Task: estimate the transition-state theory on HSE06-D3(BJ)//r²SCAN+rVV10 result for the reaction Si3H8(g) → SiH(SiH3)2* + H* (dissociative adsorption) at the two atoms of one dimer (bare Si and bare Si) on otherwise H-covered Si(001)-2×1 (2.36 nm² cell) (remark: r2SCAN+rVV10 missed its lab check on barriers).
Answer: log10 of the rate constant of crossing the barrier in s⁻¹ (from the adsorbed state, 800 °C) 11.7 and log10 of the rate constant of crossing the barrier in s⁻¹ (from the adsorbed state, 1000 °C) 12.0

Task: estimate the r²SCAN+rVV10 on rescaled PBEsol geometries result for the [1-10] step on the (110) surface of RuAl (ruthenium aluminide) (#221) (single-layer height, without reconstruction) (remark: this method missed its lab check; not converged with the slab's thickness or the k-mesh).
Answer: step formation energy per length (extrapolated to an isolated step from terraces 6.0 to 14.9 Å wide) 48.8 meV/Å

Q: What does transition-state theory on optB88-vdW//r²SCAN+rVV10 give for the reaction HfCl4 → HfCl3* + Cl* at a full inhibitor layer of trimethylamine (bound by NMe3 → C3H8N* + ½ H2; 3.2 per nm²), less one molecule per cell, on bare (0001) face of ruthenium (at a gas pressure of 10 Pa, in a 1.57 nm² simulation cell) (remark: not checked against measurements; with estimated vibrations)?
A: The Arrhenius activation energy of the reaction from the adsorbed state (250 °C) is 0.47 eV, the log10 of the rate constant of the reaction from the adsorbed state in s⁻¹ (250 °C) is 8.6, the log10 of the reverse rate constant in s⁻¹ (250 °C) is 10.0 and the log10 of the forward rate per site in s⁻¹, ignoring the reverse reaction (250 °C) is 4.1.

Q: What does ωB97M(2)//PBE0-D3(BJ) give for the gas-phase reaction AsCl2(OH) → AsCl2 + OH (remark: not checked against measurements)?
A: The bond dissociation enthalpy at 298 K is 361.0 kJ/mol.